First-principles data

NbVO₄ in I4₁md, tetragonal by MACE-MPA-0 (machine-learned potential) → bulk modulus K 196 GPa